P1 Pd1 Ti1 [P-62m, hexagonal], in the ScPdP lattice by HSE06 → calculated band gap 0.00 eV
Cd1 Te4 Zn3 [R3m, rhombohedral] by PBE0 → calculated band gap 2.57 eV